{"formula": "Ni6P", "sg": "Pmmn, no. 59", "xc": "PBE", "calculated density [g/cm³]": 8.09, "formation energy with respect to competing phases [meV atom⁻¹]": 131, "energy of cohesion [eV atom⁻¹]": 4.70, "density of states at the Fermi level [per eV per atom]": 0.97}
{"formula": "Zr2C", "sg": "P-3m1, no. 164", "xc": "rev-vdW-DF2", "calculated density [g/cm³]": 6.28, "formation energy with respect to competing phases [meV atom⁻¹]": 57, "density of states at the Fermi level [per eV per atom]": 0.58}